Simulation summary

PBEsol+DMFT at 600 K predicts that spinel Mn$_2$MgO$_4$ [I4$_1$/amd] has a mean lasting moment of the Mn atoms by DMFT of 3.89 μB.